* ordered In0.5Al0.5N (space group P3m1): DFT-r2SCAN ΔE_f -0.7 eV per atom